Simulation summary

Compound; Space group; System; Method; Surface energy γ [J m⁻²]
(010) GaIn2Sb3 surface; Imm2; slab thickness = 6.9 Å; GGA-PBE; 0.41